DFT results

WC gives Pd5SbTi in P4/mmm, tetragonal a density of electronic states g(E) within roughly 0.2 eV on either side of the Fermi level of 0.498 states/eV per atom.

SCAN gives Hf3CO2 in Immm (-1% biaxial strain in the (001) plane) a density of electronic states g(E) within roughly 0.2 eV on either side of the Fermi level of 0.267 states/eV per atom.